Calculations on an In atom (bonded to 5 O; 3.74 Å from the defect) at an O vacancy (charge +2; the missing O was bonded to 2 Ga and 1 Zn; nearest metals Zn at 2.8 Å, Ga at 3.0 Å, Ga at 3.1 Å, Ga at 3.1 Å and Zn at 3.1 Å) in amorphous InGaZnO4 of low density (5.24 g/cm³) with HSE06 on r2SCAN geometries (remark: such values missed their lab check, which had only other elements; a learned potential made the glass; includes a lasting rearrangement of the glass) yield a nuclear quadrupole interaction constant C_Q(¹¹⁵In) of -355 MHz.